DFT results

[r²SCAN] WNb2C3 (Amm2), keeping the WMo2C3 lattice: mean distance to the nearest neighbour = 2.182 Å, mean distance from the Nb site to its 6 nearest neighbours = 2.210 Å
[r²SCAN] Mo3Cu2Al3 (P3m1), keeping the Ta3Cu2Al3 lattice: mean distance to the nearest neighbour = 2.584 Å, mean distance from the Mo site to its first shell of neighbours = 2.871 Å
[HSE06] KB3S5 (P1), +2.4% strain along the [010] axis, no transverse cell relaxation: mean distance to the nearest neighbour = 1.987 Å, shortest distance from B to its first shell of neighbours = 1.767 Å, longest distance from B to its first shell of neighbours = 1.974 Å
[r²SCAN] Na3In2GaO6 (C2/m), keeping the Ag3In2GaO6 lattice: mean distance to the nearest neighbour = 2.060 Å, mean distance from the Na site to its 2 nearest neighbours = 2.072 Å